Calculated properties

TASK run on Mg on Ga's site near the interface of amorphous Al2O3 on β-Ga2O3(-201), 2.2 Å into the β-Ga2O3 from interface 1 (remark: one site in one model; shallow levels aren't counted) finished: stable charge with the Fermi level at the VBM of β-Ga2O3 = 0.00 e, stable charge with the Fermi level at the CBM of β-Ga2O3 = -1 e